Q: What does DD-RSH-CAM give for chlorine at the oxygen position in alpha-TeO₂ (space group P4₁2₁2)?
A: The distance from the Cl atom to its nearest neighbour, Te (charge +1) is 2.44 Å, the displacement of the Cl atom from the lattice site (charge +1) is 0.31 Å, the distance from the Cl atom to its nearest neighbour, Te (charge -1) is 2.56 Å and the displacement of the Cl atom from the lattice site (charge -1) is 0.38 Å.

Q: What does DD-RSH-CAM give for a substitutional chlorine atom in t-Te?
A: The distance from the Cl atom to its nearest neighbour, Te (charge +1) is 2.71 Å, the displacement of the Cl atom from the lattice site (charge +1) is 0.71 Å, the distance from the Cl atom to its nearest neighbour, Te (charge 0) is 2.52 Å, the displacement of the Cl atom from the lattice site (charge 0) is 0.65 Å, the distance from the Cl atom to its nearest neighbour, Te (charge -1) is 2.49 Å and the displacement of the Cl atom from the lattice site (charge -1) is 0.78 Å.